Simulation summary

r2SCAN+rVV10 run on tetragonal ordered Cs₀.₂K₀.₈Cl (space group No. 129) finished: cell volume per atom = 33 Å^3/atom
r2SCAN+rVV10 run on cubic F1 K3 Te1 (space group No. 221) finished: cell volume per atom = 28 Å^3/atom
r²SCAN run on tetragonal As1 Cu1 Si1 Zr1 (space group No. 129) finished: cell volume per atom = 16 Å^3/atom
r2SCAN+rVV10 run on Te3O8 (space group C2) finished: cell volume per atom = 13 Å^3/atom
r²SCAN run on monoclinic B5 C2 (space group No. 12) finished: cell volume per atom = 7 Å^3/atom
r2SCAN+rVV10 run on orthorhombic Ba1 F8 Sc2 (space group No. 65) finished: cell volume per atom = 18 Å^3/atom
r²SCAN run on monoclinic H6 La2 Ni1 (space group No. 11) finished: cell volume per atom = 13 Å^3/atom
r2SCAN+rVV10 run on Sr2CoRuO6 (space group C2/m) finished: cell volume per atom = 12 Å^3/atom
r2SCAN+U+rVV10 run on orthorhombic Cl3 K1 Ti1 (space group No. 62) finished: cell volume per atom = 25 Å^3/atom
r²SCAN run on tetragonal B3 Cu1 Mo4 (space group No. 140), non-spin-polarized finished: cell volume per atom = 11 Å^3/atom
r²SCAN run on monoclinic B2 Be1 O4 (space group No. 9), non-spin-polarized finished: cell volume per atom = 7 Å^3/atom
r²SCAN run on cubic Hg1 Na2 Pb1 (space group No. 216) finished: cell volume per atom = 25 Å^3/atom